| Compound | Symmetry | Theory | Electronic dielectric permittivity εel (r2SCAN meta-GGA) | lab value |
|---|---|---|---|---|
| Os4ZnAl6Si | C2 | r2SCAN | 18.86 | - |
| RaAg2SnS4 | Ama2, #40 | r2SCAN | 5.71 | - |
| Al5Si18C20PN4 | Pm, #6 | r2SCAN | 6.25 | - |
| Cu3Cd2Al3Te6Se2 | P2, #3 | r2SCAN | 8.11 | - |
| NaSb4I12Br7Cl24 | P1, #1 | r2SCAN | 4.54 | - |
| ordered Ge0.4Si0.6 | P41212, #92 | r2SCAN | 13.05 | - |
| NaAlGeTe4 | I-4 | r2SCAN | 7.03 | - |
| Zr3N4 | Pnma | r2SCAN | 11.79 | - |
| GeSi35C36 | P3m1, #156 | r2SCAN | 6.69 | - |
| ordered Cd1.5Zn3.5Cl8 | P21/m, #11 | r2SCAN | 3.48 | - |
| Ca3Mg3TlIn2Si3SbAs2 | P31m, #157 | r2SCAN | 15.19 | - |
| PbHf(BO3)2 | R-3, #148 | r2SCAN | 3.86 | - |
| CdI2-type hafnium disulfide | - | r2SCAN | 7.51 | electronic permittivity 6.2 (CdI2 type, in the basal plane, 298 K, infrared reflectance) |
| BiAl(BO3)2 | C2 | r2SCAN | 3.22 | - |
| Na2HfGeO5 | P4/nmm, #129 | r2SCAN | 3.02 | - |
| scheelite-type BaMoO4 | I41/a | r2SCAN | 3.38 | - |